DFT results

[HSE] HZO (P2_1), phosphorus at the oxygen position (P(O)), ordered alloy, Wyckoff position 2a, neighbors: 2 Zr + 1 Hf + 1 O, mean distance 2.21 Å: distance from the P atom to its nearest neighbour, O (charge +5) = 1.59 Å, displacement of the P atom from the lattice site (charge +5) = 1.43 Å, distance from the P atom to its nearest neighbour, O (charge +3) = 1.65 Å, displacement of the P atom from the lattice site (charge +3) = 1.15 Å, distance from the P atom to its nearest neighbour, O (charge +1) = 1.72 Å, displacement of the P atom from the lattice site (charge +1) = 0.76 Å
[B2GP-PLYP-D3(BJ)//ωB97X-D3(BJ)] RuOCl2⁻ formation by electron attachment to gas-phase RuOCl3 with loss of a neutral chlorine atom (remark: not checked against measurements): thermochemical threshold energy at 0 K = -0.47 eV
[r2SCAN+rVV10] HF/β-Si3N4(0001) (adsorbed amount 0.7 nm⁻², surface groups before adsorption: 6.0 F/nm² and 6.0 NH/nm²), removal of one surface atom as SiF4(g), 1.50 nm² surface cell (remark: not checked against measurements; an upper bound): removal energy (at the easiest site found, with any ligands taken from the surface) = 5.96 eV
[rev-vdW-DF2//r2SCAN+rVV10] Ti(NMe2)4 adsorbed on a free monolayer of h-BN, not dissociated, surface concentration 0.74E14 cm-2 (remark: not checked against measurements): adsorption energy (negative if bound) = -0.57 eV
[HISS] Si monovacancy near the interface between SiO2 and Si(110), 6.7 Å from interface 1 into the Si, bonded to 4 Si atoms (remark: one site in one model; the same calculation in HSE06 missed its lab check): transition level above valence band of Si (+1/0) = 0.52 eV, transition level above valence band of Si (0/-1) = 0.80 eV
[HSE06 on r2SCAN+rVV10 geometries] Si_Hf–V_O complex at the 180° (010) domain wall in orthorhombic Pca2_1 HfO2, with tetragonal displacements inverted across the wall and no slip of the polar layers, giving local Pbca order, defect associate of charge 0 occupying (0, 0, 0) and (0.25, -0.25, -0.25) in reduced coordinates of the nonpolar parent, 3-fold oxygen site, 53 Å² of wall per associate, wall motion taking oxygen across the cation plane (remark: not checked against measurements): barrier for the same area of wall without the defect = 0.930 eV
[ωB97M-V//ωB97X-D3(BJ)] gas-phase ion-pair formation e⁻ + pyrazole → C3H3N2⁺ (SMILES C1=C[N]N=C1) + H⁻ + e⁻ (remark: not checked against measurements): thermochemical threshold energy at 0 K = 13.37 eV
[transition-state theory on r2SCAN+rVV10] amorphous SiBCN with 8% H (modelled as Si28B24N54C8H10), reaction B-N + HF → B-F + H-N of one molecule with one B-N bond, at one 1.44 Å bond picked for a low transition state, with the attacked B bonded to 3 N, and the leaving N to 1 H, 1 B and 1 Si at angles of 116° and 118° to the bond (remark: not checked against measurements; the glass is a bond-switching model; the highest of 2 saddles; the attacked bond doesn't fully break; no tunnelling or back reaction): log10 of the prefactor in s⁻¹ (including the zero-point term, 25 °C) = 13.0, log10 of the prefactor in s⁻¹ (including the zero-point term, 400 °C) = 12.3, log10 of the prefactor in s⁻¹ (including the zero-point term, 900 °C) = 12.1
[HSE] monoclinic HfO2 (P21/c), interstitial Ru, charge -1, spin 1/2, about C1 symmetry, nucleus: Hf with 7 O at 2.06 to 2.32 Å and 1 Ru at 2.68 Å, 2.68 Å from the atom with the most spin (remark: hardly checked against measurements for such a metal; this charge is never the stable one; the isotropic part lacks core polarization): isotropic ¹⁷⁷Hf hyperfine coupling a = 9.92 MHz, axial ¹⁷⁷Hf hyperfine coupling b (A∥ = a + 2b) = 1.58 MHz
[r2SCAN ΔSCF on r2SCAN+rVV10 geometries] Si(100)-(2×1) with every dimer capped by one NH2 and one H, the NH2 groups aligned on one side of the row, B atom (bonded to 3 Cl, and to N of the surface) of intact adsorbed BCl3, areal coverage of 0.85 per square nanometer (remark: its lab check passed, but had no case like this): core-level B 1s binding energy (from the vacuum level of the adsorbate-free surface, calibrated to one measured line) = 196.89 eV
[LAK on r2SCAN geometries] amorphous InGaZnO4 generated with a cooling rate of 3 K/ps, O atom (bonded to 2 In and 1 Ga; to 2 In, 1 Ga and 1 Zn without the defect; 2.96 Å from the defect) at interstitial H (charge -1; as H on metal; nearest metals Zn at 1.5 Å, Ga at 2.5 Å, Ga at 2.7 Å, In at 2.9 Å and Ga at 3.0 Å) (remark: such values missed their lab check; a learned potential made the glass; usually not the lowest form at this charge; includes a lasting rearrangement of the glass): quadrupole coupling C_Q of ¹⁷O = 4.41 MHz
[transition-state theory with Eckart tunneling on r2SCAN-D4//ωB97X-D3(BJ)] the gas-phase protolysis NbBr5 + HI → NbBr4I + HBr (remark: the same calculation in ωB97M-V missed its lab check on rates): log10 of the rate constant in cm³ molecule⁻¹ s⁻¹ (100 °C, high-pressure limit) = -15.9, log10 of the rate constant in cm³ molecule⁻¹ s⁻¹ (200 °C, high-pressure limit) = -15.4, log10 of the rate constant in cm³ molecule⁻¹ s⁻¹ (300 °C, high-pressure limit) = -15.0, log10 of the rate constant in cm³ molecule⁻¹ s⁻¹ (400 °C, high-pressure limit) = -14.7
[r²SCAN] Ir-Al compound IrAl (Pm-3m), self-supporting film (orientation (110), thickness 1.06 nm), 5 atomic layers thick, top surface covered by an ordered chlorine overlayer at 7.9 atoms nm⁻²: density of states at the Fermi level (per atom of the conductor) = 0.265 states/(eV atom)
[r2SCAN+rVV10//rev-vdW-DF2] RuO3/Ru(10-15) (remark: the same calculation in rev-vdW-DF2 missed its lab check on binding energies): harmonic free energy of adsorption at 10 Pa (200 °C) = -5.59 eV, harmonic free energy of adsorption at 10 Pa (300 °C) = -5.30 eV, harmonic free energy of adsorption at 10 Pa (400 °C) = -5.02 eV
[HSE06 ΔSCF on r2SCAN+rVV10 geometries] a-SiO2 functionalized with OH at 4.1 groups/nm², S atom (in C2H5S; bonded to C, and to Si of the surface) of the adsorbed product of the step OH* + EtSH → SEt* + H2O, areal coverage of 0.69 per square nanometer (remark: not checked against measurements; one small patch, and a learned potential made the glass; the surface is metastable, as it has a lower form; the product may have lower forms): core-level S 2p3/2 binding-energy shift (relative to S bonded to H and C in gaseous EtSH) = -0.79 eV
[rev-vdW-DF2] CH3CH2CH(ads) on NiSi2(111) with Si termination (remark: this method missed its lab check): formation energy (against CH4(g) and H2(g)) = 2.22 eV
[transition-state theory with Eckart tunneling on r2SCAN-D4//ωB97X-D3(BJ)] gas-phase protolysis MoO2Cl2 + (CH3)3CNH2 → MoO2((CH3)3CNH)Cl + HCl (remark: the same calculation in ωB97M-V missed its lab check on rates): log10 of the rate constant in cm³ molecule⁻¹ s⁻¹ (100 °C, high-pressure limit) = -19.3, log10 of the rate constant in cm³ molecule⁻¹ s⁻¹ (200 °C, high-pressure limit) = -18.5, log10 of the rate constant in cm³ molecule⁻¹ s⁻¹ (300 °C, high-pressure limit) = -18.0, log10 of the rate constant in cm³ molecule⁻¹ s⁻¹ (400 °C, high-pressure limit) = -17.6
[r2SCAN+rVV10] unsupported 8-cation-layer ZrO2 (-101) slab cleaved from the monoclinic P21/c phase, O → 2 F substitution, 2 per 35 Å² on each side (remark: not checked against measurements): mean bond length of F bound to 1 cation (at the surface) = 1.90 Å, mean Bader charge of F bound to 1 cation (at the surface) = -0.68 e, mean bond length of F bound to 2 cations (at the surface) = 2.20 Å, mean Bader charge of F bound to 2 cations (at the surface) = -0.76 e, mean bond length of O bound to 3 cations (at the surface) = 2.09 Å, mean Bader charge of O bound to 3 cations (at the surface) = -1.28 e
[HSE06 on r2SCAN geometries] amorphous In-Ga-Zn oxide (In:Ga:Zn = 1:1:2), O atom (bonded to 1 In, 1 Ga and 1 Zn; 2.86 Å from the defect) at interstitial H (charge +1; as a hydroxyl; nearest metals Zn at 2.3 Å, Zn at 2.5 Å, Ga at 2.5 Å, In at 2.9 Å and Ga at 3.0 Å) (remark: such values missed their lab check; a learned potential made the glass): quadrupole coupling C_Q of ¹⁷O = 5.87 MHz
[r2SCAN+rVV10 on rescaled r2SCAN geometries] titanium disilicide (Cmcm), hydrogen in an interstitial position (H(i)), additional low-energy H_i geometry, neighbours Si ×2 and Ti ×3, nearest pristine-lattice Si site at 1.77 Å (remark: not checked against measurements): relative energy (above r2SCAN's most stable site, which has H next to 2 Si and 2 Ti; without zero-point energy) = 0.10 eV
[optB88-vdW//rev-vdW-DF2] reaction Mo(N(CH3)2)3(NH)* → Mo(HN(CH3)2)(N(CH3)2)2N* on Mo/N-terminated β-Mo2N(001) (remark: the same calculation in rev-vdW-DF2 missed its lab check): activation barrier from the adsorbed reactant = 1.47 eV
[B2GP-PLYP-D3(BJ)//ωB97X-D3(BJ)] gas-phase dissociative electron attachment e⁻ + Hf(MeCp)2Me(OMe) → Hf(MeCp)2(OMe)⁻ + CH3 (remark: not checked against measurements): thermochemical threshold energy at 0 K = 2.67 eV
[r2SCAN+rVV10] wurtzite-structured ZnO(10-10) with no adsorbates, reaction Hf(NMe2)4 → Hf(NMe2)3* + NMe2* (dissociative adsorption), 1.34 nm² surface cell (remark: not checked against measurements): adsorption energy before reaction (negative if bound) = -4.00 eV, reaction energy (from the separated reactants to the product) = -3.89 eV
[r2SCAN+rVV10] fluorinated silica glass (SiOF) at 7 at.% F (simulated as Si36F8O68), one Ne atom, bottleneck geometry for a single cell: centre to nearest atom of the empty glass 2.38 Å, ring composition 8 Si and 8 O, shortest guest–glass separation Ne···O 2.58 Å (remark: not checked against measurements; the glass is a bond-switching model): barrier to permeation (highest point of the easiest path through the glass, relative to the free gas) = 0.05 eV, barrier to diffusion (highest point of the easiest path through the glass, relative to the lowest site) = 0.20 eV, zero-point correction to the barrier to permeation = 0.02 eV
[rev-vdW-DF2//r2SCAN+rVV10] bare Mo(110), reaction [C2H5O]* + Hf(NMe2)4 → NMe2* + [C2H5O]Hf(NMe2)3 (Hf(NMe2)4 = tetrakis(dimethylamido)hafnium) at a full inhibitor layer of ethanol (bound by EtOH → C2H5O* + ½ H2; 5.9 per nm²), 1.54 nm² cell (remark: not checked against measurements): reaction energy (from the separated reactants to the adsorbed products) = 0.06 eV
[rev-vdW-DF2] Hacac adsorbed on Co/Si-terminated CoSi(100), Hacac: acetylacetone (enol) (remark: this method missed its lab check on binding energies): harmonic free energy of adsorption at 10 Pa (200 °C) = -0.15 eV, harmonic free energy of adsorption at 10 Pa (300 °C) = 0.16 eV, harmonic free energy of adsorption at 10 Pa (400 °C) = 0.46 eV
[transition-state theory on rev-vdW-DF2 with r2SCAN+rVV10's prefactor] a single Co adatom on bare NiSi(010), in the setting Pnma, whose b is the shortest axis (remark: the same calculation in r2SCAN+rVV10 missed its lab check on barriers; functionals disagree on its spin; the thin slab distorts; the surface is metastable, as it has a lower form): rate per path of hopping in the easiest direction (25 °C) = 9.3e-13 s⁻¹, rate per path of hopping in the easiest direction (100 °C) = 9.6e-08 s⁻¹, rate per path of hopping in the easiest direction (250 °C) = 0.050 s⁻¹, rate per path of hopping in the easiest direction (400 °C) = 74 s⁻¹
[r2SCAN-D4//ωB97X-D3(BJ)] reaction ZnHF(g) + e⁻ → ZnH⁺(g) + F⁻(g) + e⁻ (remark: not checked against measurements): thermochemical threshold energy at 0 K = 10.26 eV
[rev-vdW-DF2] Ir(cyclo[CH2CHCHCHCHCH])(EtCp) adsorbed on Ir(111): shortest bond from adsorbate Ir to surface Ir = 2.56 Å, shortest bond from adsorbate C to surface Ir = 2.12 Å, longest C-C bond length within the adsorbate = 1.53 Å, longest Ir-C bond length within the adsorbate = 2.30 Å
[HSE] Si dangling bond with two Si and one O back bonds near the interface of Si(001) with a ZrO2/SiO2 stack, distance from interface 1 0.6 Å, within Si, upper (001) face adjoining SiO2 (remark: one site in one model): net spin moment (charge state +1) = 0.00 μB, length of the Si atom's shortest bond, to O (charge state +1) = 1.606 Å, intrinsic atomic orbital (IAO) charge of the Si atom (charge state +1) = 0.85 e
[scalar-relativistic r2SCAN] Al–Hg pair (neutral atoms, isolated), pair energy minus the sum of the isolated-atom energies, lowest state found (remark: not checked against measurements): interaction energy (0.25 Å apart) = 9759.1 eV, interaction energy (0.3 Å apart) = 6261.3 eV, interaction energy (0.35 Å apart) = 4223.3 eV, interaction energy (0.4 Å apart) = 2951.1 eV, interaction energy (0.45 Å apart) = 2107.2 eV, interaction energy (0.5 Å apart) = 1530.8 eV
[rev-vdW-DF2] reaction Al(CH3CH(CH2)CH3)(N(CH3)2)* → Al(CH3CH(CH2)CH3)* + N(CH3)2* on Al-terminated Al3Ta(110): Al-N distance in the transition state (breaking bond) = 2.95 Å, magnitude of the transition state's imaginary frequency (rigid slab) = 171 cm-1, net Bader charge on the adsorbate in the transition state = -0.60 e, zero-point correction to the forward barrier = -0.03 eV